First-principles data

formula & space group & system & theory & remark & result \\
\hline
OH-covered amorphous SiO$_2$ (4.1 nm⁻²) & - & etch step (*O)SiF3 + HCl(g) → *OH + SiClF3(g) (HCl breaking the last Si-O back bond; once the site has reacted with 2 HF), site with one Si atom initially bonded to three F (1.56, 1.57, 1.57 Å) and one O (1.60 Å), 1.45 nm² surface cell & rev-vdW-DF2//r²SCAN+rVV10 & not checked against measurements; one patch of a glass that a learned potential made; one site of one small amorphous model; the surface is metastable, as it has a lower form & pre-reaction adsorption energy, negative for a bound state -0.37 eV; reaction energy from the separated reactants to the separated products 0.42 eV; lowest reaction energy found among the sites, separated reactants to separated products 0.25 eV; reaction energy to the adsorbed products, referenced to the separated reactants, excluding desorption 0.09 eV \\
Co & #194 & cleavage along a (0001) plane decorated with H interstitials, H areal density 38.25 nm⁻², i.e. 2 per 2D primitive cell, uncharged cell, interlayer spacing 1.98 Å at the cut & DFT-PBEsol & - & unrelaxed cleavage energy at full separation 3.809 J m-2 \\
an As dangling bond (backed by one As, one Ga and one In) near the interface of Al2O3 on As-terminated In0.5Ga0.5As(001) & - & 1.3 Å into the In0.5Ga0.5As from interface 1, the upper As-terminated (001) face of In0.5Ga0.5As against Al2O3, total charge 0, reaction: As-H + H2O → As-OH + H2 & HISS & one path at one site in one model; an end point may not be fully relaxed; not checked against measurements & reaction energy, ΔE 0.69 eV \\
H loss from cyclo[C(CHCH$_3$)CHCHCHCH]* to the surface, giving cyclo[C(CHCH$_2$)CHCHCHCH]* + H*, on Al/Co-terminated CoAl(110) & - & - & harmonic transition-state theory on optB88-vdW//rev-vdW-DF2 & the same calculation in rev-vdW-DF2 missed its lab check on barriers & log10 of the forward rate constant in s⁻¹ at 200 °C 9.3; log10 of the forward rate constant in s⁻¹ at 300 °C 9.8; log10 of the forward rate constant in s⁻¹ at 400 °C 10.2; log10 of the reverse reaction rate per site in s⁻¹ at unit coverages and 300 °C 5.3; reactive sticking coefficient at 300 °C (log10) 0.0 \\
polar orthorhombic (Pca21) ZrO2 with Gd on 3.12% of the cation sites, Sc on 3.12% of the cation sites and compensating vacancies on 1.56% of the O sites & - & stress-free, one quasi-random Zr30GdScO63 cell & r²SCAN+rVV10 & not checked against measurements & VRH bulk modulus 208 GPa; shear modulus G (VRH) 101 GPa \\
fluorinated monoclinic ZrO2(-111), with 18.0 F per nm² & - & etch step HBr(g) → Br (on 1 Zr) + H (on 1 O) (HBr splitting its H-Br bond, starting over Zr and O), lateral cell size: 1.33 nm² & r²SCAN+rVV10 & the surface is metastable, as it has a lower form & scissile Br–H bond length in the transition structure 1.90 angstrom \\
C dangling bond (backed by three Si, a C adatom over a second-layer C) near the interface of SiO2 on the polar faces of 4H-SiC & - & 0.5 Å into the amorphous SiO2 from interface 1, the Si face, (0001), of 4H-SiC against SiO2, total charge 0, reaction: C• + H2 → C-H + H & LC-ωPBE & one path at one site in one model; the released atom ends up bonded, not free; the same calculation in HSE06 missed its lab check & E$_{IS}$ relative to neutral DB + H$_2$(g) 0.11 eV; energy of the transition state with respect to the neutral dangling bond plus free H$_2$ 0.78 eV; formation energy of the final state from the neutral dangling bond and gas-phase H$_2$ -2.30 eV; ΔE$_{rxn}$ (separated reactants → separated products) -0.19 eV \\
dissociation of adsorbed SiH$_2$F$_2$ into adsorbed SiH$_2$F and F on the Ni/Si-terminated NiSi(111) surface & - & - & r²SCAN+rVV10//rev-vdW-DF2 & not checked against measurements & Δ$_r$E for separately adsorbed species -1.18 eV \\
zinc blende SiC & - & $\mathrm{Co_{i}}$ defect, lowest-energy structure on the migration pathway & DFT-HSE06 & not checked against measurements & lowest eigenvalue of the elastic dipole tensor in charge state 0 (positive for lattice expansion) 11.5 eV; P$_2$ (q = 0), elastic dipole tensor eigenvalue with P$_1$ ≤ P$_2$ ≤ P$_3$ (positive for expansion) 12.0 eV; maximum eigenvalue of the elastic dipole tensor P$_{ij}$ for q = 0 (positive = expansive) 13.7 eV \\
amorphous Al$_2$O$_3$ with 7.2×10¹⁴ OH/cm² & - & reaction O-H* + Hf(NO3)4 → O-Hf(NO3)3* + HNO3, lateral cell area 1.11 nm², under 10 Pa of gas & transition-state theory on ωB97M-V//r²SCAN+rVV10 & r2SCAN+rVV10 missed its lab check on sticking probabilities; includes a surface proton's move; one patch of a glass that a learned potential made; other bonds change too; the slab has a lower form & Arrhenius E$_a$ of the reaction from the adsorbed state at 250 °C 1.09 eV; log k (base 10, k in s⁻¹) for the surface reaction from the adsorbed state at 250 °C 2.5 \\
C & #227 & $\mathrm{Os_{C}}$ defect, total magnetic moment 1 μB for q = +1 and 0 μB for q = 0 & DFT-HSE06 & - & (+1/0) charge transition level above the VBM 0.42 eV; (+1/0) charge transition level below the CBM 4.87 eV \\
an adlayer of SiCl on Si-terminated C54-TiSi2(111) & - & 1.36 nm² cell & rev-vdW-DF2 & not checked against measurements; the surface itself rearranges; at best metastable in rev-vdW-DF2 & adsorbate formation energy, averaged over all adsorbates at 5.9/nm², with respect to SiH$_4$(g), HCl(g) and H$_2$(g) -1.27 eV; adsorbate formation energy, averaged over all adsorbates at 11.0/nm², with respect to SiH$_4$(g), HCl(g) and H$_2$(g) -0.86 eV \\
rutile TiO$_2$ codoped with 2 In_Ti and 1 W_Ti per 8 f.u. & - & most stable configuration found, fully relaxed cell, orthorhombic Imm2, parent rutile axes with a ≤ b & DFT (LDA) & the same calculation in r2SCAN+rVV10 missed its lab check; the cell is polar, so this may be a frozen ferroelectric's response; undoped rutile TiO2 comes out much too soft & wavenumber of the soft transverse optical phonon polarised along a 66 cm⁻¹; soft-mode frequency along the b axis 66 cm⁻¹; soft TO mode frequency for E ∥ c 69 cm⁻¹; relative contribution of the soft mode to the lattice dielectric constant along a 0.59; soft-mode dielectric strength normalised to the sum over all polar phonons (E ∥ b) 0.59; c-axis soft-mode contribution normalized to the c-axis ionic dielectric constant 0.29 \\
CH$_2$CCHC on the (111) surface of iridium precovered with 3.9 oxygen atoms per nm² & - & periodic surface cell of 1.03 square nanometres & RPBE//rev-vdW-DF2 & the same calculation in rev-vdW-DF2 missed its lab check on clean surfaces & formation energy with CH$_4$(g) and H$_2$(g) as reference states 5.67 eV; change in adsorption energy relative to the clean surface (positive = weaker binding) 0.62 eV \\
Hf-alloyed anatase TiO$_2$ with 5 Hf on the Ti sublattice per 8 formula units & - & single quasi-random supercell, zero stress & DFT (LDA) & the same calculation in r2SCAN+rVV10 missed its lab check; these methods wrongly put other TiO2 phases below rutile & relative phase energy E − E(rutile) -30.4 meV per formula unit \\
rock salt AlN with Gd on 4.17% of the cation sites & - & stress-free, one quasi-random Al46Gd2N48 cell & DFT-PBEsol & the same calculation in r2SCAN+rVV10 missed its lab check & energy difference from the wurtzite phase, E − E$_{wurtzite}$ 258.3 meV per formula unit \\
cleavage of the Si–O bond by aqueous HF$_2$⁻ in the SiF$_3$-OSi(OSiH$_3$)$_3$ cluster model of SiO$_2$ & - & explicit solvation by 3 further H2O, 1 mol dm⁻³ etchant, by an associative mechanism & ωB97M-V/SMD//B3LYP-D4 & this method missed its lab check; in ωB97M-V/SMD it lies below a neighboring minimum, so is no barrier from that side & Gibbs free energy of TS3 (H transfer) relative to the separated reactants at 25 °C -48.4 kJ/mol \\
InGaZnO$_4$ (amorphous) & - & O atom (bonded to 1 In and 3 Zn; to 1 In and 2 Zn without the defect; 2.89 Å from the defect) at interstitial H (charge -1; as a hydroxyl; nearest metals Zn at 2.2 Å, Zn at 2.4 Å, In at 2.8 Å, Ga at 2.9 Å and Zn at 3.1 Å) & DFT-r2SCAN & not checked against measurements; a learned potential made the glass; metals trap two of the electrons, and in HSE06 such forms are almost never as stable as charge +1; includes a lasting rearrangement of the glass; without the cell's charged background, about 0.2 eV higher per unit of positive charge; with the core hole its sign may differ & O 1s binding energy shift in the initial-state approximation, relative to the O mean in the pristine film -0.81 eV; O 1s binding energy shift in the initial-state approximation, relative to the same atom without the defect -0.07 eV \\
R3m InGaZnO$_4$ with 11.1% of the Zn atoms replaced by Al (1.4×10²¹ cm⁻³) & - & crystalline, Ga and Zn in distinct layers, ordered neutral dopants, lattice constants fixed at pristine r2SCAN values, SOC neglected & LAK on r²SCAN geometries & not checked against measurements & VBM shift upon doping, with host-core alignment -0.145 eV; unfolded spectral weight of the valence band maximum 77 %; aluminum character of the valence band edge 0.1 %; host-core-aligned shift of the conduction band minimum (CBM) with doping -0.036 eV; spectral weight retained by the conduction band edge 100 %; CBM weight on Al 0.7 % \\
borophosphosilicate glass with three B and two P to 14 Si (modelled as Si28B6P4O75) & - & reaction P-O + H2O → P-OH + H-O of one molecule with one P-O bond, at one 1.58 Å bond picked for a low transition state, with the attacked P bonded to 4 O, and the leaving O to 1 P and 1 Si at an angle of 131° to the bond & r²SCAN+rVV10 & the glass is a bond-switching model & zero-point contribution to the energy of reaction (referenced to the isolated molecule and pristine glass) 0.10 eV \\
TaP & #109 & isolated 0.65 nm thick (112) slab, [11-1] transport at 300 K, 6 atomic planes, top and bottom surfaces differ, upper one terminated by Ta & DFT-r2SCAN & not checked against measurements; magnetic here, unlike the bulk, perhaps spuriously; functionals differ widely on its moments & width-normalized ballistic conductance 1.43 G₀/nm; ballistic conductance normalised to cross-sectional area 0.170 ×10¹⁵ S/m²; specific ballistic conductance (G/A) divided by its bulk value 5.52; (σ/τ)/(σ/τ)_bulk at equal constant τ 2.60; majority-spin fraction of the ballistic conductance 47 % \\
pristine Cu(111) & - & ordered monolayer of the carboxylic acid C13H10O2 (R-COOH → RCOO* + ½ H2, R = biphenyl-4-yl), 5.21 molecules/nm², 2 per cell & optB88-vdW on rev-vdW-DF2 geometries & this kind of calculation missed its lab check; such changes were mostly too negative; noisy by about 0.05 eV & change in work function after coating (Δφ) -1.67 eV \\
(2×1)-reconstructed Si$_{0.5}$Ge$_{0.5}$(100) surface with each dimer atom capped by a single H & - & band of the bend of GeH bonded to Ge and two Si (2 modes per cell) at the reacting site before the step Si-H* + HfCl4 → Si-HfCl3* + HCl, slab model with a cell area of 1.2 nm² & DFT-PBEsol & not checked against measurements; one random arrangement of the alloy; rough, from few k-points & I$_{IR}$ per cell (in-plane, x + y) 770 km/mol \\
Si-C bond breaking by OH⁻ in the water-solvated Si(CH$_3$)$_2$(OH)-CH$_3$ cluster model of a low-permittivity organosilicate & - & 3 extra explicit H2O, [etchant] = 1 M, associative alternative to the lowest pathway found & DLPNO-CCSD(T)/CBS//B3LYP-D4 plus ωB97M-V/SMD solvation & this method missed its lab check & activation free energy at 25 °C (largest rise from the reactants or any earlier minimum) 148.3 kJ/mol \\